First-principles data

a-SiO2 (4.1 OH/nm²), bis(cyclopentadienyl)dihydridomolybdenum adsorbed, A = 1.45 nm² per cell / transition-state theory on optB88-vdW//r²SCAN+rVV10 (remark: not checked against measurements; one patch of a glass that a learned potential made; the slab has a lower form) / Arrhenius activation energy for molecular desorption (250 °C) 1.29 eV / log10 of the rate coefficient for molecular desorption in s⁻¹ at 150 °C 1.9 / log10 of the rate coefficient for molecular desorption in s⁻¹ at 250 °C 4.9 / log10 of the rate coefficient for molecular desorption in s⁻¹ at 350 °C 6.9 / log10 of the rate coefficient for molecular desorption in s⁻¹ at 450 °C 8.3
bare (0001) face of ruthenium, MoCl5 adsorbed on a full inhibitor layer of bis(dimethylamino)dimethylsilane (bound by SiMe2(NMe2)2 → SiC6H17N2* + ½ H2; 1.9 per nm²), A = 1.57 nm² per cell / transition-state theory on rev-vdW-DF2//r²SCAN+rVV10 (remark: not checked against measurements; the adsorbed precursor is ionized, so this holds only at about one per cell; with estimated vibrations) / Arrhenius activation energy for molecular desorption (400 °C) 1.67 eV / log10 of the rate coefficient for molecular desorption in s⁻¹ at 250 °C 0.7 / log10 of the rate coefficient for molecular desorption in s⁻¹ at 400 °C 4.3 / log10 of the rate coefficient for molecular desorption in s⁻¹ at 550 °C 6.6
a-Al2O3 (7.2 OH/nm²), Mo(CO)6 adsorbed on a full inhibitor layer of ethanol (bound by EtOH + OH* → C2H5O* + H2O; 5.4 per nm²), less one molecule per cell,, A = 1.11 nm² per cell / transition-state theory on rev-vdW-DF2//r²SCAN+rVV10 (remark: not checked against measurements; one patch of a glass that a learned potential made; the slab has a lower form; with estimated vibrations) / Arrhenius activation energy for molecular desorption (250 °C) 0.54 eV / log10 of the rate coefficient for molecular desorption in s⁻¹ at 150 °C 10.8 / log10 of the rate coefficient for molecular desorption in s⁻¹ at 250 °C 12.0 / log10 of the rate coefficient for molecular desorption in s⁻¹ at 350 °C 12.9
amorphous Si3N4 with 4.3×10¹⁴ cm⁻² NH2 and 4.3×10¹⁴ cm⁻² NH, 1-hexene adsorbed, A = 1.16 nm² per cell / transition-state theory on rev-vdW-DF2//r²SCAN+rVV10 (remark: not checked against measurements; one patch of a glass that a learned potential made; the slab has a lower form) / Arrhenius activation energy for molecular desorption (250 °C) 0.50 eV / log10 of the rate coefficient for molecular desorption in s⁻¹ at 150 °C 10.8 / log10 of the rate coefficient for molecular desorption in s⁻¹ at 250 °C 12.0 / log10 of the rate coefficient for molecular desorption in s⁻¹ at 350 °C 12.7
amorphous HfO2 with 6.7 OH per nm², (ethylcyclopentadienyl)(pyrrolyl)ruthenium adsorbed, 1.19 nm² cell / transition-state theory on rev-vdW-DF2//r²SCAN+rVV10 (remark: not checked against measurements; one patch of a glass that a learned potential made) / Arrhenius activation energy for molecular desorption (250 °C) 1.49 eV / log10 of the rate coefficient for molecular desorption in s⁻¹ at 150 °C 0.9 / log10 of the rate coefficient for molecular desorption in s⁻¹ at 250 °C 4.3 / log10 of the rate coefficient for molecular desorption in s⁻¹ at 350 °C 6.6 / log10 of the rate coefficient for molecular desorption in s⁻¹ at 450 °C 8.2
bare (110) face of molybdenum, tricarbonyl(cycloheptatriene)molybdenum adsorbed on a full inhibitor layer of aniline (bound by aniline → C6H6N* + ½ H2; 2.6 per nm²), A = 1.54 nm² per cell / transition-state theory on r²SCAN+rVV10 (remark: not checked against measurements; with estimated vibrations) / Arrhenius activation energy for molecular desorption (250 °C) 0.63 eV / base-10 logarithm of the Arrhenius A factor for non-dissociative desorption in s⁻¹ at 250 °C 17.9 / log10 of the rate coefficient for molecular desorption in s⁻¹ at 150 °C 10.4 / log10 of the rate coefficient for molecular desorption in s⁻¹ at 250 °C 11.8 / log10 of the rate coefficient for molecular desorption in s⁻¹ at 350 °C 12.8
bare (110) face of tungsten, MoCl5 adsorbed on a full inhibitor layer of butanoic acid (bound by nPrCOOH → C4H7O* + O* + ½ H2; 4.0 per nm²), less one molecule per cell,, A = 1.48 nm² per cell / transition-state theory on rev-vdW-DF2//r²SCAN+rVV10 (remark: not checked against measurements; with estimated vibrations) / Arrhenius activation energy for molecular desorption (400 °C) 2.65 eV / log10 of the rate coefficient for molecular desorption in s⁻¹ at 250 °C -6.9 / log10 of the rate coefficient for molecular desorption in s⁻¹ at 400 °C -1.2 / log10 of the rate coefficient for molecular desorption in s⁻¹ at 550 °C 2.4
pristine (100) surface of TiN, (benzene)(1,3-cyclohexadiene)ruthenium adsorbed on a full inhibitor layer of aniline (bound by aniline → C6H6N* + ½ H2; 4.5 per nm²), less one molecule per cell,, A = 1.78 nm² per cell / transition-state theory on r²SCAN+rVV10 (remark: not checked against measurements; its electronic state is in doubt; with estimated vibrations) / Arrhenius activation energy for molecular desorption (250 °C) 0.57 eV / base-10 logarithm of the Arrhenius A factor for non-dissociative desorption in s⁻¹ at 250 °C 17.9 / log10 of the rate coefficient for molecular desorption in s⁻¹ at 150 °C 11.2 / log10 of the rate coefficient for molecular desorption in s⁻¹ at 250 °C 12.5
bare (100) face of copper, MoF6 adsorbed, A = 1.01 nm² per cell / transition-state theory on r²SCAN+rVV10 / Arrhenius activation energy for molecular desorption (250 °C) 1.88 eV / base-10 logarithm of the Arrhenius A factor for non-dissociative desorption in s⁻¹ at 250 °C 15.2 / log10 of the rate coefficient for molecular desorption in s⁻¹ at 150 °C -7.3 / log10 of the rate coefficient for molecular desorption in s⁻¹ at 250 °C -2.9 / log10 of the rate coefficient for molecular desorption in s⁻¹ at 350 °C -0.1 / log10 of the rate coefficient for molecular desorption in s⁻¹ at 450 °C 2.0